{"formula": "ZrRhAl", "sg": "P-62m", "xc": "DFT-r2SCAN", "maximum ρλ over the transport axes [×10⁻¹⁶ Ω m²]": 27.7}